Calculated properties

Q: What does a mean-field microkinetic model on r²SCAN+rVV10//rev-vdW-DF2 (worse than guessing on published processes) give for thermal ALD, film: HfN, starting surface: HfN(100), mixed Hf/N termination, pulse sequence: HfF₄, H₂, NH₃ (doses: 10 Pa for 2 s then 100 Pa for 10 s then 100 Pa for 10 s, with 5 s purges) (remark: this model missed its lab check; the model lacks some of a nitride's states, so a lack of growth may be false; no growth of HfN; that may be false, as this functional puts deposition too far uphill)?
A: The net Hf growth per cycle (400 °C) is 0.00 atoms/nm² and the net N growth per cycle (400 °C) is 0.00 atoms/nm².

Q: What does r²SCAN+rVV10 give for the band of the symmetric Hf-N stretch of N bonded to two C and Hf (mixed with the rock of CH3 bonded to N; symmetric N-C stretch of CH3 bonded to N; one mode per cell) at the reacting site after the step Ge-H* + Hf(NMe2)4 → Ge-Hf(NMe2)3* + HNMe2 on (2×1)-reconstructed Ge(100) surface with each dimer atom capped by a single H (computational cell 1.3 nm² in area) (remark: the product may have lower forms)?
A: The mean length of the stretching bonds is 2.004 Å, the Cartesian force constant between the bond's two atoms (along the bond) is 20.5 eV/Å² and the share of the named motion in the band is 49 %.

Q: What does r2SCAN give for an As_Al center in α-Al₂O₃ (N↑ − N↓ equivalent to 1 μB at q = -3 and 0 μB at q = -4, higher-lying local minimum at q = -3) (remark: one charge is never the lowest (negative U); an unsure charge correction; such energies were too low in their lab check)?
A: The vertical photoionization energy (electron release from charge -4) is 2.75 eV and the vertical emission energy if radiative (hole capture at charge -4) is 4.40 eV.

Task: estimate the r²SCAN ΔSCF on r²SCAN+rVV10 geometries result for a Cl atom (bonded to Hf; Cl-Hf 2.35 Å) of intact adsorbed HfCl4 on clean, symmetrically dimerized (2×1) diamond(100) surface (at a coverage of 0.99/nm²) (remark: its lab check passed, but had no case like this; a lower magnetic state wasn't used).
Answer: core-level Cl 2p3/2 binding energy (from the vacuum level of the adsorbate-free surface, calibrated to one measured line) 204.17 eV